## C4H8CdCl2N8 (P21/c)
r2SCAN+rVV10 results
elastic constant C11: 29.0 GPa
elastic constant C12: 13.0 GPa
elastic constant C13: 19.6 GPa
elastic constant C22: 33.3 GPa
elastic constant C23: 16.9 GPa
elastic constant C33: 54.5 GPa